* CdSSeZn (space group No. 8), neutral Cd self-interstitial (Cdᵢ), 36-atom cell: PBE+D3 theoretical HOMO-LUMO energy gap ΔEHL 0.000 eV
* HfNi₃ (space group No. 166): r2SCAN+rVV10 density of electronic states g(E) within roughly 0.4 eV on either side of the Fermi level 0.251 states/eV per atom
* SbAs (antimony arsenide) (space group No. 160), (112̄0)-oriented surface, 18.3 Å film: PBEsol+D3(BJ) density of electronic states g(E) within roughly 0.2 eV on either side of the Fermi level 0.220 states/eV per atom
* (010) FeGeSi surface (space group No. 46), 11.4 Å film: SevenNet-0 (machine-learned potential) E_surf 0.93 J/m²
* 2H-chromium diselenide, I on the Se site (ISe), under +1% of biaxial strain in the (0001) plane, 25% I: rev-vdW-DF2 a 3.227 Å, unit-cell edge length c 13.16 Å, average of the 3 shortest interatomic distances from the doping site 2.684 Å, ΔV_atom/V_atom 3.751 %
* (100) Ge₂Si₄W₃ surface (space group No. 12), 6.0 Å film: RPBE electron work function 4.73 eV
* (001) NOTa surface (space group No. 12), 6.4 Å film: PET-MAD-S 1.6+D3(BJ) (machine-learned potential) E_surf 1.36 J/m²
* CdSSe₂Zn₂ (space group No. 1): DFT (r2SCAN) mean separation ⟨d⟩ between zinc and its 4 closest neighbors 2.426 Å
* CaBiS2F (space group P4/nmm), sheet, 2 layers: HSE03 electron affinity (EA) 4.34 eV
* (100) HfS₄Sn surface (space group No. 4), 6.2 Å film: DFT-PBEsol electron affinity (EA) 5.13 eV
* GeS₄Sb₄SnTe₄ (space group No. 8): rev-vdW-DF2 energy relative to the composition-weighted average of SnGeSb₄Te₈ and SnGeSb₄S₈ in their Cm forms 23.72 meV atom⁻¹
* CrN₂Zr (space group No. 187): TPSS theoretical energy gap 0.00 eV